First-principles data

formula; space group; case; functional; remark; result; experiment
L12 FePd3; -; -1.6% uniaxial strain parallel to [110]; PBEsol; -; magnetization M 1.08 μB/atom; unstrained FePd3 (Cu3Au type, Pm-3m): saturation moment per atom = 1 μB (approximate value)
CoZr4N5; I4/m; ferromagnetically ordered; rev-vdW-DF2; -; magnetization M 0.24 μB/atom; -
vanadium digermanide; Fddd; -; rMS-RPBEl; doubtful: it includes the strain energy of another functional's geometry; ΔEf -0.21 eV atom⁻¹; -
WRu6Ti5; Cmmm; -; PET-OMat-S (machine-learned potential); -; ΔEf -0.58 eV atom⁻¹; -
K3BiAs6Se12; P-3; -1% uniaxial strain parallel to [1-100]; r²SCAN; -; mean transverse normal strain 0.323 %; -
Zr2Ti2Zn; Cmmm; keeping the Zr2Ti2Ag lattice; LDA; -; average DOS within approximately ±0.2 eV of the Fermi level 1.319 states/eV per atom; -
Sn2Ge5Te7; R-3m; +1% uniaxial strain along [0001]; PET-OMAD-S (machine-learned potential); -; "strain energy 0.368 meV per atom; axial stress under uniaxial loading (tensile positive) 0.436 GPa"; -
Sn6CO2; P-31m; -; mBEEF; -; average DOS within approximately ±0.2 eV of the Fermi level 0.350 states/eV per atom; -
PtPdSb4; Imma; -; PBEsol; -; cell volume per atom 23.3 Å³ per atom; -
Mo4GaC2P; P-6m2; -; r²SCAN; -; cell volume per atom 13.1 Å³ per atom; -
CoMo2Ni3GeSi5; P4mm; -; MACE-MPA-0 (machine-learned potential); -; cell volume per atom 12.5 Å³ per atom; -
W3NbS2Se4Te2; P3m1; -; HSE06+D3(BJ); doubtful: it includes the strain energy of another functional's geometry; ΔEf -0.61 eV atom⁻¹; -